First-principles data

Pd5Mn3 (Cmmm) by r2SCAN => thermal expansion at 300 K (a) 4.1 ppm/K, thermal expansion at 300 K (b) 18.9 ppm/K, thermal expansion at 300 K (c) 16.3 ppm/K